Computed values

We ran HSE06 with spin–orbit coupling on an InₓAl₁₋ₓAs (x = 0.3125)/GaAs₁₋ₓSbₓ (x = 0.4375) heterostructure grown on AlP₀.₅Sb₀.₅(001) and found that its E_c(GaAs₀.₅₆₂₅Sb₀.₄₃₇₅) - E_c(In₀.₃₁₂₅Al₀.₆₈₇₅As) is -0.319 eV, its E_v(In₀.₃₁₂₅Al₀.₆₈₇₅As) - E_v(GaAs₀.₅₆₂₅Sb₀.₄₃₇₅) is -0.752 eV, its computed E_g(In₀.₃₁₂₅Al₀.₆₈₇₅As) is 1.851 eV and its computed E_g(GaAs₀.₅₆₂₅Sb₀.₄₃₇₅) is 0.781 eV.
We ran HSE06 with spin–orbit coupling on an InₓAl₁₋ₓP (x = 0.375)/Ge heterostructure grown on MgS(110) (remark: this method failed a lab check: barrier for electrons) and found that its E_c(Ge) - E_c(In₀.₃₇₅Al₀.₆₂₅P) is -0.088 eV.